First-principles data

formula; space group; system; theory; remark; result
MgO; Fm-3m; B on Mg's site next to Ti on Mg's site, charge +1, spin 1, about C1 symmetry, nucleus: Ti with 6 O at 2.08 to 2.25 Å, part of the defect and with the most spin; HSE; not checked against measurements; "⁴⁷Ti QCC -22.0 MHz; quadrupole asymmetry parameter 0.13"
β-Ga₂O₃; C2/m; pair made of a germanium substitutional on gallium and a titanium substitutional on gallium (GeGa–TiGa), charge +1, spin 1/2, on the Ga site with 4 O at a mean 1.84 Å and the Ga site with 6 O at a mean 2.00 Å, about C1 symmetry, nucleus: Ti with 6 O at 1.96 to 2.13 Å, part of the defect and with the most spin; r2SCAN on HSE06 geometries; not checked against measurements; ⁴⁷Ti QCC 29.3 MHz
anatase TiO2; I41/amd; Cr on Ti's site, charge 0, spin 1, about C2v symmetry, nucleus: Ti with 6 O at 1.86 to 2.04 Å, 3.02 Å from the atom with the most spin, mean of 2 alike; HSE; not checked against measurements; "⁴⁷Ti QCC 10.2 MHz; quadrupole asymmetry parameter 0.00"
wurtzite AlN; -; pair made of a scandium substitutional on aluminum and a titanium substitutional on aluminum (ScAl–TiAl), charge -1, spin 1, about Cs symmetry, nucleus: Ti with 4 N at 2.03 to 2.22 Å, part of the defect and with the most spin; r2SCAN on HSE06 geometries; not checked against measurements; ⁴⁷Ti QCC 17.2 MHz
zinc-blende GaAs; F-43m; interstitial Ti, charge +2, spin 1, about C3v symmetry, nucleus: Ti with 4 Ga at 2.66 to 2.71 Å and 6 As at 2.79 to 2.87 Å, part of the defect and with the most spin; HSE; not checked against measurements; "⁴⁷Ti QCC 25.5 MHz; quadrupole asymmetry parameter 0.00"
4H-SiC; P63mc; Cl on C's site next to Ti on Si's site, 4H polytype, charge -1, spin 1, on the quasi-cubic site of C and the quasi-cubic site of Si, about Cs symmetry, nucleus: Ti with 4 C at 2.05 to 2.47 Å and 1 Cl at 2.37 Å, part of the defect and with the most spin; r2SCAN on HSE06 geometries; not checked against measurements; ⁴⁷Ti QCC 35.5 MHz
monoclinic HfO₂; -; pair made of a sulfur substitutional on oxygen and a titanium substitutional on hafnium (SO–TiHf), charge +1, spin 1/2, on the O site with 3 Hf at a mean 2.08 Å, about C1 symmetry, nucleus: Ti with 6 O at 1.87 to 2.45 Å and 1 S at 2.32 Å, part of the defect, 2.32 Å from the atom with the most spin; r2SCAN on HSE06 geometries; "not checked against measurements; this charge is never the stable one"; ⁴⁷Ti QCC -36.9 MHz